First-principles data

At the r²SCAN (on a learned potential's structures, which DFT didn't relax again where its forces were small, with any size correction from that potential's own relaxations) level, Na4Sb2O5 in P-1 (ion: O, by: vacancy, directions: 1) shows a migration barrier for O by vacancies along the easiest path of 0.63 eV.
At the r2SCAN level, Al1 Ga1 Mg1 O4 in P4_122 shows a shear modulus of 117 GPa and a Young's modulus of 294 GPa.
According to HSE06+D3, As1 Cl1 Mg2 in R-3m has a net moment of 0.00 μB/atom.
At the r²SCAN+rVV10 level, Mo1 Rb1 Se32 Sn30 in P1 shows a shear modulus of 17 GPa and a Young's modulus of 43 GPa.